Calculated properties

| crystal | space group | system | functional | remark | result |
|---|---|---|---|---|---|
| HoCuS2(100) surface | Pnma | film thickness 6.7 Å | DFT (PBEsol) | not the ground state | largest local magnetic moment (spin contribution) 3.736 μ_B |
| Ra2TeF2 | I4/mmm | - | DFT (PBEsol) | - | elastic modulus C33 59.97 GPa; elastic modulus C44 18.34 GPa; isotropic Poisson ratio (VRH) 0.290; longitudinal sound velocity vl (polycrystalline) 3.004 km/s; polycrystalline transverse sound velocity 1.632 km/s; elastic-constant Debye temperature TD 178.5 K |
| UCaO4 | R-3m | neutral Ca vacancy, 24-atom cell, from the pure elements | DFT (PBEsol) | - | defect formation energy 10.16 eV |
| FePd2Au(110) surface | P4/mmm | film thickness 5.9 Å | rMS-RPBEl | - | magnetic moment per atom 1.00 Bohr magnetons per atom |